Q: What does PBEsol give for Ag3AuCd2O8 [P-1]?
A: The enthalpy of mixing ΔH_mix from the I41/a end members Ag₂CdO₄ and Au₂CdO₄ is -3.394 meV atom⁻¹.